{"formula": "Au₆InBi₅", "sg": "R32", "xc": "r2SCAN+SOC", "formation energy [eV per atom]": -0.03}